formula & symmetry & case & method & remark & result \\
\hline
alpha-magnesium dichloride & - & - & LDA & doubtful: it relaxed to a cell whose proportions differ from the given one's by over 8% & hole effective mass (harmonic mean over directions) 0.879 mₑ \\
WMo₄S₄Se₆ & No. 8 & ultrathin sheet, number of layers: 2 & LDA & - & hole effective mass (harmonic mean over directions) 1.165 mₑ \\
Mg₂Hg₂Zn₃CdS₈ & No. 6 & - & PBEsol & doubtful: it relaxed to a cell whose proportions differ from the given one's by over 8% & hole effective mass (harmonic mean over directions) 0.424 mₑ; enthalpy of mixing ΔH_mix from the R3m end members MgHgZn₂S₄ and MgHgCd₂S₄ 2.203 meV/atom \\
BaSrMgAs₂ & No. 36 & - & MS1 & - & hole effective mass (harmonic mean over directions) 0.519 mₑ \\